DFT results

compound	symmetry	method	result
Cd3S2Se	Cm, monoclinic	r²SCAN	computed band gap 1.34 eV
CoAg	R-3m, rhombohedral	r²SCAN	density of states within about 0.2 eV of the Fermi level 0.537 states/eV per atom; mean Fermi velocity 5.383 10⁵ m/s; spin polarisation near the Fermi level -52.03 %; largest spin moment on one atom 2.029 μB